* clean (110) surface of molybdenum, surface Mo atom (bonded to 10 Mo, and to C and Pt of the adsorbate; 0.1 Å above the adsorbate-free surface's top heavy atom; one of 2 alike) beside the adsorbed product of the step Pt(MeCp)Me3 → Pt(MeCp)Me2* + Me*, 0.89 nm⁻² coverage: PBEsol ΔSCF on r²SCAN+rVV10 geometries (remark: its lab check passed, but had no case like this; the product may have lower forms) Mo 3d5/2 core-level binding energy relative to E_F (calibrated against one experimental peak) 227.87 eV, Mo 3d5/2 core-level shift with respect to the substrate line -0.03 eV